Compound, Space group, Functional, Maximum local moment m_max [μ_B], Spontaneous magnetization [T], FM stabilisation energy against the most favourable competing order [meV per magnetic atom]
Na₆SrCaFe₄(PO₄)₆, #148, r2SCAN+U, 3.47, 0.00, -4